PET-MAD-S 1.6 (machine-learned potential) gives W3P2N in No. 155 a bulk modulus of 266 GPa. rVV10 predicts that SnAt2 in C2/m has a bulk modulus of 18 GPa. DFT-HSE06 predicts that AuInSn in No. 131 has a bulk modulus of 69 GPa. Measurements on BiVO4 (C2/c) find a bulk modulus of 150 GPa. DFT-HSE06 predicts that tetragonal zircon BVO has a bulk modulus of 124 GPa.